Simulation summary

Q: What does r²SCAN give for La₂InSn (P4/mmm, No. 123)?
A: The density is 6.939 g/cm³, the mean distance to the nearest neighbour is 3.304 Å, the lattice constant a is 4.228 Å, the lattice constant c is 6.845 Å and the mean distance from the Sn site to its 8 nearest neighbours is 3.391 Å.

Task: estimate the PBEsol result for In₂Au₃As₅ (R3m, No. 160).
Answer: density 7.831 g/cm³, mean distance to the nearest neighbour 2.518 Å, lattice constant a 4.174 Å, lattice constant c 50.40 Å and mean distance from the As site to its 4 nearest neighbours 2.548 Å

Task: estimate the r²SCAN result for SrLaCuIn (F4̄3m, No. 216).
Answer: density 5.785 g/cm³, mean distance to the nearest neighbour 3.354 Å, lattice constant a 7.747 Å and mean distance from the Cu site to its 8 nearest neighbours 3.354 Å

Q: What does r²SCAN give for Mg4Pd3AuAl2 (C2)?
A: The density is 6.263 g/cm³, the mean distance to the nearest neighbour is 2.594 Å, the lattice constant a is 8.880 Å, the lattice constant b is 5.515 Å, the lattice constant c is 8.167 Å and the β of the conventional cell is 117.8 °.

Experimentally, ZnTe (F-43m) has a density of 5.639 g/cm³ (zincblende) and a = 6.101 Å.
Q: What does r²SCAN give for zinc telluride (ZnTe)?
A: The density is 5.609 g/cm³, the mean distance to the nearest neighbour is 2.647 Å, the lattice constant a is 6.114 Å and the mean distance from the Zn site to its 4 nearest neighbours is 2.647 Å.

Task: estimate the HSE06+D3 result for BaO₄Br₂ (Ccce, No. 68).
Answer: density 4.336 g/cm³, mean distance to the nearest neighbour 1.866 Å, lattice constant a 6.375 Å, lattice constant b 13.84 Å, lattice constant c 6.273 Å and mean distance from the Ba site to its 8 nearest neighbours 2.778 Å

Task: estimate the r²SCAN result for SnHfO₃ (R3m, No. 160).
Answer: density 7.975 g/cm³, mean distance to the nearest neighbour 2.058 Å, lattice constant a 5.868 Å, lattice constant c 7.231 Å and mean distance from the Sn site to its 6 nearest neighbours 2.634 Å

Task: estimate the rVV10 result for Sb3GaSeS3Te2 (Cm).
Answer: density 5.125 g/cm³, mean distance to the nearest neighbour 2.655 Å, lattice constant a 19.53 Å, lattice constant b 4.084 Å, lattice constant c 7.039 Å and β of the conventional cell 92.79 °

Q: What does r²SCAN give for iron(III) niobate (FeNbO₄) (Cmmm, No. 65) (remark: not the ground state)?
A: The density is 5.295 g/cm³, the mean distance to the nearest neighbour is 1.984 Å, the lattice constant a is 6.534 Å, the lattice constant b is 6.693 Å, the lattice constant c is 3.051 Å and the mean distance from the Fe site to its 6 nearest neighbours is 2.021 Å.

Q: What does r²SCAN give for ordered YSb₀.₅As₀.₅ (P4/mmm, No. 123)?
A: The density is 5.678 g/cm³, the mean distance to the nearest neighbour is 3.013 Å, the mean distance from Sb to its 6 nearest neighbours is 3.014 Å and the mean distance from As to its 6 nearest neighbours is 3.014 Å.

Q: What does r²SCAN give for Rb₃InP₂ (Ibam, No. 72)?
A: The density is 3.457 g/cm³, the mean distance to the nearest neighbour is 3.016 Å, the lattice constant a is 8.010 Å, the lattice constant b is 14.98 Å, the lattice constant c is 6.939 Å and the mean distance from the Rb site to its first shell of neighbours is 3.648 Å.

Task: estimate the r²SCAN result for Hf3ZrC2N2 (P4mm).
Answer: density 11.57 g/cm³, mean distance to the nearest neighbour 2.261 Å, lattice constant a 3.248 Å, lattice constant c 9.238 Å and mean distance from the Zr site to its 6 nearest neighbours 2.298 Å

Task: estimate the PBEsol result for Ti4PSb3 (Cmmm).
Answer: density 6.275 g/cm³, mean distance to the nearest neighbour 2.543 Å, lattice constant a 7.738 Å, lattice constant b 10.84 Å, lattice constant c 3.708 Å and mean distance from the Ti site to its 6 nearest neighbours 2.704 Å

Q: What does r²SCAN give for ordered ZnSe₀.₆₂₅Te₀.₃₇₅ (P3m1, No. 156)?
A: The density is 5.420 g/cm³, the mean distance to the nearest neighbour is 2.496 Å, the lattice constant a is 4.123 Å, the lattice constant c is 27.07 Å and the mean distance from the Zn site to its 4 nearest neighbours is 2.531 Å.

Task: estimate the r²SCAN result for Hf3PbO8 (I-42m).
Answer: density 10.43 g/cm³, mean distance to the nearest neighbour 2.073 Å, lattice constant a 5.115 Å, lattice constant c 10.60 Å and mean distance from Hf to its 4 nearest neighbours 2.075 Å

Q: What does rVV10 give for ZrW₂S₂Se₄ (C2, No. 5)?
A: The density is 7.088 g/cm³, the mean distance to the nearest neighbour is 2.496 Å, the lattice constant a is 5.904 Å, the lattice constant b is 10.72 Å, the lattice constant c is 6.208 Å and the β of the conventional cell is 90.75 °.

Task: estimate the HSE06 result for Tl₂SnZn₂Te₄ (C2/m, No. 12).
Answer: density 6.661 g/cm³, mean distance to the nearest neighbour 2.897 Å, lattice constant a 16.61 Å, lattice constant b 4.390 Å, lattice constant c 8.450 Å and β of the conventional cell 109.0 °

Task: estimate the r²SCAN result for In₅N₂PAs₂ (Cm, No. 8).
Answer: density 5.927 g/cm³, mean distance to the nearest neighbour 2.340 Å, lattice constant a 13.11 Å, lattice constant b 3.974 Å, lattice constant c 9.748 Å and β of the conventional cell 120.2 °

Task: estimate the r²SCAN result for CsScO₂ (P4/nmm, No. 129).
Answer: density 4.485 g/cm³, mean distance to the nearest neighbour 2.216 Å, lattice constant a 4.066 Å, lattice constant c 9.398 Å and mean distance from the Cs site to its 5 nearest neighbours 3.069 Å

Q: What does r²SCAN give for LaYO₂F₂ (P4mm, No. 99)?
A: The density is 5.594 g/cm³, the mean distance to the nearest neighbour is 2.369 Å, the mean distance from Y to its 8 nearest neighbours is 2.396 Å and the mean distance from La to its 8 nearest neighbours is 2.478 Å.

Q: What does PBEsol give for Mg4CdZnS6 (P2/m)?
A: The density is 3.682 g/cm³, the mean distance to the nearest neighbour is 2.580 Å, the lattice constant a is 6.378 Å, the lattice constant b is 3.678 Å, the lattice constant c is 8.984 Å and the β of the conventional cell is 90.09 °.

Task: estimate the r²SCAN result for ordered CrTe₁.₅Se₀.₅ (P2₁, No. 4).
Answer: density 6.481 g/cm³, mean distance to the nearest neighbour 2.660 Å, lattice constant a 6.625 Å, lattice constant b 6.609 Å, lattice constant c 6.639 Å and β of the conventional cell 94.24 °

Q: What does PBEsol give for Zr₂AuCu (P4/mmm, No. 123)?
A: The density is 10.17 g/cm³, the mean distance to the nearest neighbour is 2.840 Å, the lattice constant a is 3.335 Å, the lattice constant c is 6.503 Å and the mean distance from the Cu site to its 12 nearest neighbours is 2.974 Å.

Task: estimate the r²SCAN result for Sn₅Te (C2/m, No. 12).
Answer: density 7.230 g/cm³, mean distance to the nearest neighbour 3.248 Å, lattice constant a 11.83 Å, lattice constant b 3.768 Å, lattice constant c 7.839 Å and β of the conventional cell 108.6 °